* bare (-111) surface of monoclinic ZrO2, surface Zr atom (bonded to 6 O, and to F of the adsorbate; 1.6 Å below the adsorbate-free surface's top heavy atom; one of 3 alike) beside the adsorbed product of the step WF5* → WF4* + F* (earlier: WF6 dissociates at its bond to F), adsorption density 0.75 nm⁻²: r2SCAN+rVV10 (remark: the product may have lower forms) smallest bonded Zr–O distance 2.00 Å, d_max(Zr–O) 2.23 Å, d(Zr–F_ads) 2.16 Å